Computed values

gas-phase dissociative electron attachment e⁻ + Sb(SiMe3)2 → Sb(SiMe3) + SiMe3⁻; r²SCAN-D4//ωB97X-D3(BJ) (remark: not checked against measurements); thermodynamic energy threshold E_thr at 0 K 1.70 eV
the gas-phase dissociative ionization e⁻ + MoMe(CO)3 → Mo(CO)3⁺ + CH3 + 2 e⁻; PBE0-D3(BJ)//ωB97X-D3(BJ) (remark: not checked against measurements); thermodynamic energy threshold E_thr at 0 K 9.74 eV
gas-phase dissociative electron attachment e⁻ + IrMeF → IrF + CH3⁻; CCSD(T)//ωB97X-D3(BJ) (remark: not checked against measurements; includes a large, rough spin-orbit shift; a ground state's spin is unsure); thermodynamic energy threshold E_thr at 0 K 2.85 eV
ionizing collision of an electron with a free CHFBr₂ molecule producing CHFBr + Br⁺ + 2e; ωB97M-V//ωB97X-D3(BJ); thermodynamic energy threshold E_thr at 0 K 14.43 eV
the gas-phase dissociative electron attachment e⁻ + Ta(NtBu)(NMe2) → Ta(NtBu) + NMe2⁻; B2GP-PLYP-D3(BJ)//ωB97X-D3(BJ) (remark: not checked against measurements); thermodynamic energy threshold E_thr at 0 K 3.39 eV
gas-phase ion-pair formation e⁻ + HfF(NMe2)3 → HfF(NMe2)2⁺ + NMe2⁻ + e⁻; r²SCAN-D4//ωB97X-D3(BJ) (remark: not checked against measurements); thermodynamic energy threshold E_thr at 0 K 9.45 eV
gas-phase dissociative ionization e⁻ + AlMe2(SiCl3) → AlMe(SiCl3)⁺ + CH3 + 2 e⁻; ωB97M-V//ωB97X-D3(BJ) (remark: not checked against measurements); thermodynamic energy threshold E_thr at 0 K 10.10 eV
gas-phase dissociative ionization e⁻ + Hf(OMe)4(CO) → Hf(OMe)4 + CO⁺ + 2 e⁻; PBE0-D3(BJ)//ωB97X-D3(BJ) (remark: not checked against measurements); thermodynamic energy threshold E_thr at 0 K 14.08 eV
the gas-phase dissociative electron attachment e⁻ + ZrEtCl → ZrCl⁻ + C2H5; CCSD(T)//ωB97X-D3(BJ) (remark: not checked against measurements; a ground state's spin is unsure); thermodynamic energy threshold E_thr at 0 K 1.78 eV
the gas-phase dissociative electron attachment e⁻ + MoMeCl3 → MoCl3 + CH3⁻; ωB97M-V//ωB97X-D3(BJ) (remark: not checked against measurements); thermodynamic energy threshold E_thr at 0 K 2.17 eV
gas-phase dissociative electron attachment e⁻ + iPrNH2 → (CH3)2CNH2⁻ + H, parent molecule: isopropylamine; PBE0-D3(BJ)//ωB97X-D3(BJ) (remark: not checked against measurements); thermodynamic energy threshold E_thr at 0 K 4.03 eV
gas-phase dissociative electron attachment e⁻ + MeNHNH2 → CH3NNH2⁻ + H, parent molecule: methylhydrazine; r²SCAN-D4//ωB97X-D3(BJ) (remark: not checked against measurements); thermodynamic energy threshold E_thr at 0 K 3.27 eV
gas-phase dissociative ionization e⁻ + BMe2(OH) → BMe2 + OH⁺ + 2 e⁻; ωB97M-V//ωB97X-D3(BJ) (remark: not checked against measurements); thermodynamic energy threshold E_thr at 0 K 19.40 eV
gas-phase ion-pair formation e⁻ + As(tBu)Cl2 → As(tBu)Cl⁺ + Cl⁻ + e⁻; r²SCAN-D4//ωB97X-D3(BJ) (remark: not checked against measurements); thermodynamic energy threshold E_thr at 0 K 7.60 eV
dissociative electron capture by Os(OH) in the gas phase to form Os⁻ and OH; B2GP-PLYP-D3(BJ)//ωB97X-D3(BJ) (remark: not checked against measurements); thermodynamic energy threshold E_thr at 0 K 2.74 eV
gas-phase ion-pair dissociation e⁻ + SnBrI₃ → SnI₃⁺ + Br⁻ + e⁻; ωB97M-V//ωB97X-D3(BJ) (remark: not checked against measurements); thermodynamic energy threshold E_thr at 0 K 7.32 eV